{"compound": "cubic yttrium oxide", "system": "Ir_Y defect, lattice site of multiplicity 8 and Wyckoff letter a, bonded to 6 O, bond lengths averaging 2.28 Å", "method": "DFT-r2SCAN", "remark": "the spin is unsure", "unpaired electrons (charge -3)": 1}
{"compound": "InAl₃As₄", "space_group": "P4̄3m, #215", "system": "Cd_Al defect, alloy with an ordered atomic arrangement", "method": "DFT-r2SCAN", "unpaired electrons (charge 0)": 1, "unpaired electrons (charge -1)": 0.0, "local moment on the Cd atom (charge 0, in its PAW sphere) [μB]": 0.03}